DFT results

According to rVV10, WMoSTe3 (P3m1) has a lowest optical phonon at the zone centre (negative if imaginary) of 22.18 cm⁻¹.